Simulation summary

organosilicate glass (SiCOH) with 25% of the bridging O atoms replaced by CH2 (Si32C16O48H32 supercell), reaction Si-O + HF → Si-F + H-O of one molecule with one Si-O bond, scissile bond of 1.63 Å chosen to give a low-energy transition structure, attacked Si center bearing 3 O and 1 C, departing O 2-fold coordinated by Si with a bond angle of 138°; transition-state theory on r2SCAN+rVV10 (remark: not checked against measurements; the glass is a bond-switching model; the highest of 2 saddles; no tunnelling or back reaction); log10 of the frequency factor in s⁻¹ at 25 °C, zero-point term included: 12.8; log10 of the reaction rate constant k in s⁻¹ at 400 °C, starting from the molecular precursor state beside the bond: 5.6; decadic logarithm of the rate in s⁻¹, normalised per bond, with the dissolved molecules in equilibrium with 1 bar of gas at 400 °C: 2.6; log10 of the frequency factor in s⁻¹ at 400 °C, zero-point term included: 12.1; log10 of the reaction rate constant k in s⁻¹ at 900 °C, starting from the molecular precursor state beside the bond: 8.1; decadic logarithm of the rate in s⁻¹, normalised per bond, with the dissolved molecules in equilibrium with 1 bar of gas at 900 °C: 3.8
amorphous SiCN:H with a hydrogen content of 39 at.% (simulation cell Si36N22C28H54), reaction Si-N + H2 → Si-H + H-N of one molecule with one Si-N bond, at one 1.77 Å bond picked for a low product, with the attacked Si bonded to 1 H, 1 N and 2 C, and the leaving N to 1 H and 2 Si at angles of 114° and 121° to the bond; transition-state theory on r2SCAN+rVV10 (remark: not checked against measurements; the glass is a bond-switching model; no tunnelling or back reaction); log10 of the frequency factor in s⁻¹ at 900 °C, zero-point term included: 8.7